{"compound": "Hg2CdSTe2", "space_group": "#156", "method": "Stillinger-Weber (force field)", "remark": "without LO-TO splitting", "highest-frequency Γ mode without LO–TO splitting [cm-1]": 338}
{"compound": "HgCd4S5", "space_group": "#160", "method": "Stillinger-Weber (force field)", "remark": "without LO-TO splitting", "highest-frequency Γ mode without LO–TO splitting [cm-1]": 380}
{"compound": "Pt2CoFe", "space_group": "#47", "method": "EAM (force field)", "remark": "without LO-TO splitting", "highest-frequency Γ mode without LO–TO splitting [cm-1]": 240}
{"compound": "hafnium germanate (HfGeO4)", "space_group": "#65", "method": "MACE-MPA-0+D3(BJ) (machine-learned potential)", "remark": "without LO-TO splitting", "highest-frequency Γ mode without LO–TO splitting [cm-1]": 781}
{"compound": "CuNi2Ir", "space_group": "#47", "method": "GGA-PBE", "remark": "without LO-TO splitting", "highest-frequency Γ mode without LO–TO splitting [cm-1]": 245}
{"compound": "MoTi4N5", "space_group": "#12", "method": "GGA-PBEsol", "remark": "without LO-TO splitting", "highest-frequency Γ mode without LO–TO splitting [cm-1]": 623}
{"compound": "NiCoB", "space_group": "#69", "method": "SevenNet-l3i5 (machine-learned potential)", "remark": "without LO-TO splitting", "highest-frequency Γ mode without LO–TO splitting [cm-1]": 539}
{"compound": "Ga2TeSe", "space_group": "#156", "method": "PBE+D3(BJ)", "remark": "without LO-TO splitting", "highest-frequency Γ mode without LO–TO splitting [cm-1]": 293}
{"compound": "Ti2SiGe", "space_group": "#31", "method": "MACE-MPA-0 (machine-learned potential)", "remark": "without LO-TO splitting", "highest-frequency Γ mode without LO–TO splitting [cm-1]": 344}
{"compound": "PtCuSn2", "space_group": "Pnnm", "method": "MACE-MPA-0 (machine-learned potential)", "remark": "without LO-TO splitting", "highest-frequency Γ mode without LO–TO splitting [cm-1]": 210}
{"compound": "ZnCdMgO3", "space_group": "#156", "method": "GGA-PBE", "remark": "without LO-TO splitting", "highest-frequency Γ mode without LO–TO splitting [cm-1]": 571}
{"compound": "VMnO4", "space_group": "#65", "method": "SevenNet-l3i5 (machine-learned potential)", "remark": "without LO-TO splitting", "highest-frequency Γ mode without LO–TO splitting [cm-1]": 667}
{"compound": "AgCu2Al3", "space_group": "P2/m", "method": "GGA-PBEsol", "remark": "without LO-TO splitting", "highest-frequency Γ mode without LO–TO splitting [cm-1]": 327}
{"compound": "In2PBr", "space_group": "#31", "method": "PET-OMat-S+D3(BJ) (machine-learned potential)", "remark": "without LO-TO splitting", "highest-frequency Γ mode without LO–TO splitting [cm-1]": 273}
{"compound": "Al4InP2As3", "space_group": "#160", "method": "GGA-PBEsol", "remark": "without LO-TO splitting", "highest-frequency Γ mode without LO–TO splitting [cm-1]": 432}
{"compound": "Ni4CoFe5", "space_group": "#10", "method": "MACE-MPA-0 (machine-learned potential)", "remark": "without LO-TO splitting", "highest-frequency Γ mode without LO–TO splitting [cm-1]": 264}